DFT results

[scalar-relativistic ωB97M-V] two-atom system of uncharged Mg and Rb in free space, lowest electronic state found, relative to the separate atoms (remark: not checked against measurements): interaction energy at a separation of 0.2 Å = 8467.7 eV, interaction energy at a separation of 0.25 Å = 5300.4 eV, interaction energy at a separation of 0.3 Å = 3463.8 eV, interaction energy at a separation of 0.35 Å = 2361.6 eV, interaction energy at a separation of 0.4 Å = 1679.0 eV, interaction energy at a separation of 0.45 Å = 1238.5 eV
[transition-state theory on HSE06-D3(BJ)//r2SCAN+rVV10] amorphous SiO2 with 4.1×10¹⁴ OH/cm², Mo(C6H6)2 adsorbed on a full inhibitor layer of (dimethylamino)trimethylsilane (bound by SiMe3(NMe2) + H* → SiC3H9* + C2H7N; 2.8 per nm²), less one molecule per cell,, 1.45 nm² cell (remark: not checked against measurements; a structure isn't fully relaxed; one patch of a glass that a learned potential made; the slab has a lower form; with estimated vibrations): Arrhenius E_des for intact molecular desorption at 250 °C = 0.68 eV, log10 of the first-order rate constant for molecular desorption in s⁻¹ at 150 °C = 8.3, log10 of the first-order rate constant for molecular desorption in s⁻¹ at 250 °C = 9.9, log10 of the first-order rate constant for molecular desorption in s⁻¹ at 350 °C = 10.9
[PBE0-D3(BJ)/SMD//B3LYP-D4 with no outer waters and a literature proton hydration energy] aqueous half-reaction [Cu(C2O4)(H2O)4] + e⁻ ⇌ [Cu(C2O4)(H2O)]⁻ + 3 H2O, ligand, in any protonation state: oxalate (remark: the same calculation in ωB97M-V/SMD missed its lab check; the method's mean absolute error on like measurements is 0.38 V): standard reduction potential vs. SHE = 0.07 V
[ωB97M-V//ωB97X-D3(BJ)] gas-phase atomization of LiCl to Li + Cl (remark: not checked against measurements): bond dissociation energy (BDE) at 0 K = 4.83 eV
[r2SCAN] amorphous InGaZnO4, O atom (bonded to 1 Ga and 3 Zn; 2.92 Å from the defect) at an O vacancy holding one H (charge +1; as H on metal; the missing O was bonded to 3 In and 1 Zn; nearest metals Zn at 1.8 Å, In at 2.2 Å, In at 2.3 Å, In at 2.5 Å and Zn at 3.0 Å) (remark: such values missed their lab check; a learned potential made the glass; the sign means little, as η is near 1): ¹⁷O QCC (C_Q) = -1.70 MHz, asymmetry ηQ of the quadrupole coupling tensor = 0.93
[r2SCAN-D4//ωB97X-D3(BJ)] gaseous NO2, name: nitrogen dioxide (remark: this method's mean absolute error is over its lab check's limit): EA (adiabatic) = 1.92 eV
[r2SCAN] indium zinc oxide (amorphous, 1 In per 1 Zn), O atom (bonded to 3 In and 1 Zn; 2.60 Å from the defect) at an O vacancy holding two H (charge +2; as one H on metal and a hydroxyl; the missing O was bonded to 4 In; nearest metals In at 1.9 Å, In at 2.2 Å, In at 2.3 Å, In at 2.3 Å and Zn at 3.5 Å) (remark: not checked against measurements; a learned potential made the glass; without the cell's charged background, about 0.2 eV higher per unit of positive charge; with the core hole its sign may differ): ΔEB(O 1s, initial state) with respect to the pristine-film O average = 0.43 eV, O 1s binding energy shift in the initial-state approximation, relative to the same atom without the defect = 0.19 eV
[transition-state theory on HSE06-D3(BJ)//r2SCAN+rVV10] amorphous TiO2 with 4.1×10¹⁴ OH/cm², reaction O-H* + Ru(EtCp)2 → O-Ru(EtCp)* + EtCpH (Ru(EtCp)2 = bis(ethylcyclopentadienyl)ruthenium) at a full inhibitor layer of aniline (bound by aniline + OH* → C6H6N* + H2O; 2.7 per nm²), less one molecule per cell,, 1.46 nm² cell, gas at 10 Pa (remark: not checked against measurements; an unconfirmed saddle; one patch of a glass that a learned potential made; with estimated vibrations): Arrhenius Ea of the reaction from the adsorbed state at 250 °C = 2.21 eV, decadic logarithm of the rate coefficient in s⁻¹ for reaction out of the adsorbed state at 250 °C = -7.2, log10 of the backward rate constant (s⁻¹) at 250 °C = 1.5, lg of the reactive collision probability at the surface at 250 °C = -14.2
[PBE0-D3(BJ)//ωB97X-D3(BJ)] gas-phase ion-pair dissociation e⁻ + CH3CCl3 → CCl3CH2⁺ (rearranged) + H⁻ + e⁻, parent molecule: 1,1,1-trichloroethane (remark: not checked against measurements): thermodynamic threshold (T = 0 K) = 11.22 eV
[r2SCAN+rVV10] porous organosilicate glass (SiCOH) with a CH3:Si ratio of 2:3 (Si27C18O45H54 model), reaction Si-O + H2 → Si-H + H-O of one molecule with one Si-O bond, at one 1.62 Å bond picked as typical, with the attacked Si bonded to 3 O and 1 C, and the leaving O to 2 Si at an angle of 139° to the bond, before the molecule comes (remark: the glass is a bond-switching model): Bader atomic charge Q of the attacked silicon centre = 3.16 e, net Bader charge on the departing O = -1.64 e
[scalar-relativistic r2SCAN] two-atom system of uncharged Fe and Mo in free space, lowest electronic state found, positive if the Mo end is positive: dipole moment at R = 0.25 Å = -0.93 D, dipole moment at R = 0.3 Å = 4.25 D, dipole moment at R = 0.35 Å = 2.84 D, dipole moment at R = 0.4 Å = 1.41 D, dipole moment at R = 0.45 Å = 0.42 D, dipole moment at R = 0.5 Å = -0.46 D
[r2SCAN-D4//ωB97X-D3(BJ)] the gas-phase dissociative electron attachment e⁻ + GeEt3 → GeEt2 + C2H5⁻ (remark: not checked against measurements): thermodynamic threshold (T = 0 K) = 2.34 eV